{"compound": "θ-Al2O3", "space_group": "C2/m", "system": "vacancy of Al next to a vacancy of O, charge -2, spin 1/2, on the Al site with 4 O at a mean 1.77 Å and the O site with 3 Al at a mean 1.83 Å, about Cs symmetry", "method": "DD-PBE0 on HSE06 geometries", "spin population summed over all Al atoms [electrons]": 0.65, "spin population summed over all O atoms [electrons]": 0.35}
{"compound": "wurtzite AlN", "space_group": "P63mc", "system": "vacancy of Al next to a vacancy of N, charge +1, spin 1/2, about C1 symmetry", "method": "HSE06", "spin population summed over all Al atoms [electrons]": 0.01, "spin population summed over all N atoms [electrons]": 0.99}
{"compound": "monoclinic HfO2", "space_group": "No. 14", "system": "H-Al pair (H_{i}–Al_{Hf}), spin-1/2 center with charge -1 and roughly C1 symmetry", "method": "r2SCAN on HSE06 geometries", "remark": "this charge is never the stable one", "spin population summed over all Al atoms [electrons]": 0.00, "spin population summed over all H atoms [electrons]": 0.01, "spin population summed over all Hf atoms [electrons]": 0.64, "spin population summed over all O atoms [electrons]": 0.35}
{"compound": "quartz (SiO2)", "space_group": "No. 154", "system": "Al-Al pair (AlSi–AlSi), spin-1/2 center with charge -1 and roughly C1 symmetry", "method": "DD-PBE0 on HSE06 geometries", "spin population summed over all Al atoms [electrons]": -0.01, "spin population summed over all O atoms [electrons]": 1.01, "spin population summed over all Si atoms [electrons]": 0.00}